First-principles data

| Crystal | Case | Method | Remark | Result |
|---|---|---|---|---|
| elemental silicon | germanium–vacancy pair, charge +1, spin 1/2, about Cs symmetry, nucleus: Si with 3 Si at 2.34 Å, with the most spin | DD-PBE0 on HSE06 geometries | sensitive to the k-mesh | net spin on the atom (in its Voronoi cell) 0.483 electrons |
| adsorbate-free Si(001)-(2×1) with one Ge atom immediately below the reaction site | reaction GeH4(g) → GeH3* + H* (dissociative adsorption) at the two atoms of one dimer (bare Si and bare Si), 2.36 nm² simulation cell | rev-vdW-DF2//r²SCAN+rVV10 | r2SCAN+rVV10 missed its lab check on barriers | activation barrier (from the adsorbed state) 0.35 eV; transition-state energy (relative to the separated reactants) -0.07 eV; reverse barrier 2.11 eV |
| rutile-type TiO2–SnO2 superlattice with (100) interfaces | space group P2, fully relaxed cell, 1/3 cation-plane repeat | HSE06 on r²SCAN+rVV10 geometries | not checked against measurements | theoretical band gap 3.51 eV |
| surface reaction Nb(CO)2_ads → Nb(CO)_ads + CO_ads on NbSi2(10-12), Si termination | - | r²SCAN+rVV10//rev-vdW-DF2 | the same calculation in rev-vdW-DF2 missed its lab check; the barrier may be too low, as DFT didn't follow the whole path | activation barrier from the adsorbed reactant 0.62 eV |
| clean (0001) facet of Ru | (ethylcyclopentadienyl)(pyrrolyl)ruthenium adsorbed on a full inhibitor layer of acetylacetone (enol) (bound by Hacac → C5H7O2* + ½ H2; 2.5 per nm²), less one molecule per cell,, surface cell area 1.57 nm², p = 10 Pa | transition-state theory on r²SCAN+rVV10 | not checked against measurements; with estimated vibrations | log10 of the equilibrium fractional coverage by the intact molecule, ignoring reactions (250 °C) -0.4 |
| low-density non-crystalline InGaZnO4 (mass density 4.75 g/cm³) | Ga atom (bonded to 4 O; 3.59 Å from the defect) at an O vacancy holding two H (charge +2; as one H on metal and a hydroxyl; the missing O was bonded to 2 In, 1 Ga and 1 Zn; nearest metals Ga at 1.9 Å, In at 2.2 Å, In at 2.6 Å, Zn at 2.6 Å and Zn at 3.5 Å) | LAK on r²SCAN geometries | such values missed their lab check; a learned potential made the glass; the sign means little, as η is near 1 | quadrupole coupling C_Q of ⁷¹Ga -19.6 MHz |
| surface step Al(CH3)3* + TaCl5* → Al(CH3)3Cl* + TaCl4* on the aluminum-terminated (110) face of Al3Ta | - | harmonic transition-state theory on optB88-vdW//rev-vdW-DF2 | the same calculation in rev-vdW-DF2 missed its lab check on barriers; the program warned about an electronic state; further bonds break past the saddle | log10 of the backward rate constant in s⁻¹ (300 °C, per site at unit coverages) -0.7 |
| Ga/Lu co-substituted wurtzite AlN with cation-site fractions of 12.5% Ga and 12.5% Lu | fully relaxed Al36Ga6Lu6N48 supercell, one special quasi-random structure | r²SCAN+rVV10 | this method missed its lab check | electromechanical coupling kt² 8.3 % |